{"formula": "TeO2 with an amorphous structure", "case": "reaction Te-O + H2O → Te-OH + H-O of one molecule with one Te-O bond, in the reactant complex for cleavage of one typical Te–O bond (length 2.13 Å, Te–O–Te angle 132°, Te center bound to 4 O, departing O to 2 Te)", "xc": "r2SCAN+rVV10", "remark": "a learned potential made the glass; other bonds change too", "Bader charge on the attacked Te atom [e]": 2.36, "q_Bader(leaving O) [e]": -1.17, "atoms-in-molecules (AIM) net charge of the molecule's oxygen [e]": -1.31, "Bader charge on the transferred H atom [e]": 0.66}